Calculated properties

r2SCAN+rVV10 gives a B atom (in BCl2; bonded to 2 Cl, and to C of the surface) of reacted BCl3 (split into CH3BCl2 (with CH3 from the slab, with no bond to the surface) and Cl (on Si)) on amorphous SiO2 with 4.1 Si-CH3 groups/nm² (coverage 0.69 per nm²) (remark: one small patch, and a learned potential made the glass; other products may be lower) a length of the shortest boron–chlorine bond of 1.75 Å, a maximum B–Cl bond length of 1.76 Å, a B–C bond length to the surface of 1.55 Å and a height h above the top non-H atom of the adsorbate-free slab of 1.9 Å.

r2SCAN+rVV10 predicts that a B atom (bonded to 3 Cl, and to N of the surface) of intact adsorbed BCl3 on β-Si3N4(0001) with 6.0 NH2 and 6.0 NH per nm² (coverage 0.67 per nm²) has a length of the shortest boron–chlorine bond of 1.85 Å, a maximum B–Cl bond length of 1.86 Å, a B–N bond length to the surface of 1.57 Å and a height h above the top non-H atom of the adsorbate-free slab of 1.5 Å.